DFT results

With PBEsol, we obtain for polar Pca2₁ Hf0.5Zr0.5O2 with cation-site Sc and anion-site H fractions of 3.12% and 1.56% respectively (σ = 0, one Zr16Hf15ScO63H SQS supercell, coherent polarization reversal with polar/spacer layer exchange) (remark: not checked against measurements) a total energy change on polarization reversal with the dopant configuration frozen of 8.9 meV per formula unit and a P_sp (half the switching charge along c) of 53.6 μC cm⁻².

Calculations on La,Nb-codoped polar orthorhombic HfO2 (Pca2₁) with 6.25% La and 6.25% Nb on the cation sites ((001) thin film, in-plane biaxial strain +2%, one Hf28La2Nb2O64 quasirandom supercell, homogeneous ferroelectric switching with the path passing through the tetragonal polymorph) with PBEsol (remark: not checked against measurements; the tetragonal structure is distorted) yield a total energy change on polarization reversal with the dopant configuration frozen of -5.2 meV per formula unit and a P_sp (half the switching charge along c) of 43.8 μC cm⁻².